DFT results

AgS7SiY3 [P63] / r²SCAN shifted to the HSE06 gap / direct optical absorption onset E_onset at 1 μm⁻¹: 3.29 eV / calculated offset of the absorption onset above the band gap: 0.50 eV / direct optical absorption onset E_onset at 10 μm⁻¹: 3.83 eV / direct contribution to the absorption coefficient at 589 nm: 0.00 per μm / ideal solar cell efficiency for a 0.5 μm thick absorber with direct absorption only: 2.4 %
NbRh [Pmma] / r²SCAN / unscreened Drude ħω_p: 6.24 eV / lowest principal unscreened plasma frequency: 5.43 eV / lowest-energy plasmon: 10.55 eV / localised surface plasmon Q factor (−ε_1/ε_2) for 633 nm light: 0.02 / opaque-surface solar absorptance α_sol: 36 % / T_vis of a 10 nm film: 17 %
AsB2InNb4 [P-6m2] / r²SCAN / (ρλ)_max (worst transport axis): 53.8 ×10⁻¹⁶ Ω m²
Ge2Si2Ti5 [Cmce] / r²SCAN / PDOS(E_F) of titanium 3d orbitals per eV per atom of Ti: 1.03 / PDOS(E_F) of germanium 4s orbitals per eV per atom of Ge: 0.010 / PDOS(E_F) of germanium 4p orbitals per eV per atom of Ge: 0.17 / PDOS(E_F) of silicon 3p orbitals per eV per atom of Si: 0.078